Computed values

1. WV3Se8 (space group Cm): HSE06+D3(BJ) highest spin magnetic moment among all atomic sites 1.401 μB
2. orthorhombic cadmium mercury telluride (Cd2HgTe3) (space group Cmc21, No. 36): DFT-r2SCAN E_form -0.43 eV atom⁻¹
3. Pb2Ge8Se3STe6 (space group Cm): DFT-PBEsol mean atomic volume 25.4 A^3/atom
4. MgLa2SiO6 (space group I4/m): DFT-HSE06 calculated smallest direct gap 5.113 eV
5. cubic Zr-Co compound ZrCo5 (space group F-43m, No. 216), Co_{Zr}^{×}, 24-atom cell: PBEsol+DMFT largest screened d-shell local moment in the paramagnetic phase 1.431 μB, largest equal-time local magnetic moment of any d shell 1.816 μB
6. tetragonal ZnAgAsO4 (space group I-4, No. 82), (100) surface, 7.5 Å film: DFT (LDA) calculated bandgap energy 1.15 eV
7. hexagonal calcium indium germanide (CaInGe) (space group P63/mmc, No. 194), Ba_{Ca} (next to 6 Ge), 1 in 12: DFT-r2SCAN lattice parameter along the a axis 4.480 angstrom, c-axis length 17.81 angstrom, average bond length at the dopant site (6 nearest neighbors) 3.290 angstrom, volume change per atom 1.887 %
8. rhombohedral magnesium aluminum selenide (Mg3Al2Se6) (space group R3, No. 146), Cu_{Mg}, 1 in 9: DFT-r2SCAN total spin magnetic moment of the cell 1 μB, highest spin magnetic moment among all atomic sites 0.306 μB
9. orthorhombic ordered Hf0.5Zr0.5O2 (space group Pmn21, No. 31): r²SCANh (remark: doubtful: it includes the strain energy of another functional's geometry) formation energy referenced to the Pnma phases of HfO2 and ZrO2 1.371 meV atom⁻¹
10. tetragonal HgRb2GeSe4 (space group I-4, No. 82), Sr_{Rb} (8-fold site), 1 in 8: DFT-HSE06 calculated widest DOS gap near the Fermi level E_F 1.830 eV, calculated HOMO-LUMO gap 0.000 eV
11. tetragonal tantalum niobium carbide (Ta4NbC4) (space group I4/m, No. 87): DFT-PBEsol electronic density of states near the Fermi level (within about 0.4 eV) 0.357 states/eV per atom
12. trigonal ordered ZnS0.375Se0.375Te0.25 (space group P3m1, No. 156), V_{S}^{×} (site 2 of 3), 48-atom cell, from the pure elements: DFT-PBEsol formation energy E_f 3.83 eV